Calculated properties

r2SCAN meta-GGA gives TiV2O7 [Pa-3, No. 205] a VB1–VB2 splitting of 0.00 eV. r2SCAN+rVV10 gives C16H15NO8 [P-1] a VB1–VB2 splitting of 0.00 eV. r2SCAN meta-GGA predicts that InAl2N3 [Cmc21, No. 36] has a VB1–VB2 splitting of 0.00 eV. r2SCAN+rVV10 gives KAgPo [P4/nmm] a VB1–VB2 splitting of 0.00 eV. r2SCAN+rVV10 gives PbAc2S4 [I-42d, No. 122] a VB1–VB2 splitting of 0.00 eV. r2SCAN+rVV10 predicts that C8H6Br2O2 [P21/c] has a VB1–VB2 splitting of 0.00 eV. r2SCAN+rVV10 gives C3H9Al3NO14P3 [Cc, No. 9] a VB1–VB2 splitting of 0.00 eV. r2SCAN+rVV10 predicts that Cs4Au6S5 [P31m, No. 157] has a VB1–VB2 splitting of 0.00 eV. r2SCAN+rVV10 predicts that BaCeBr6 [Cc, No. 9] has a VB1–VB2 splitting of 0.00 eV. r2SCAN+rVV10 predicts that Ba3SnP3 [P21/c, No. 14] has a VB1–VB2 splitting of 0.34 eV. r2SCAN meta-GGA predicts that NaNbO3 [R3c] has a VB1–VB2 splitting of 0.00 eV. r2SCAN meta-GGA gives Ba2ZnMoN4 [Pmmn, No. 59] a VB1–VB2 splitting of 0.15 eV. r2SCAN+rVV10 gives C3H11NO7P2Zn [P-1, No. 2] a VB1–VB2 splitting of 0.11 eV. r2SCAN meta-GGA gives BaWN3 [C2, No. 5] a VB1–VB2 splitting of 0.33 eV. r2SCAN+rVV10 gives TlCdTeBr [P3m1, No. 156] a VB1–VB2 splitting of 0.13 eV. r2SCAN meta-GGA gives LiIn(SeO4)2 [C2/m, No. 12] a VB1–VB2 splitting of 0.25 eV. r2SCAN meta-GGA predicts that Na2BaPbO4 [I-42m, No. 121] has a VB1–VB2 splitting of 0.04 eV. r2SCAN meta-GGA gives NaTm(CO3)2 [C2/c, No. 15] a VB1–VB2 splitting of 0.41 eV. r2SCAN meta-GGA gives FeBe4Si [F-43m, No. 216] a VB1–VB2 splitting of 0.95 eV. r2SCAN meta-GGA predicts that Ba3Bi2O8 [R-3m, No. 166] has a VB1–VB2 splitting of 0.03 eV. r2SCAN meta-GGA predicts that CsV3O6(TeO3)2 [P63, No. 173] has a VB1–VB2 splitting of 0.00 eV. r2SCAN+rVV10 predicts that urea phase I (carbamide) has a VB1–VB2 splitting of 0.52 eV. r2SCAN meta-GGA gives BaGa2Sb2O7 [R32, No. 155] a VB1–VB2 splitting of 0.47 eV. r2SCAN+rVV10 predicts that PbPtH2F8 [C2/m, No. 12] has a VB1–VB2 splitting of 0.25 eV.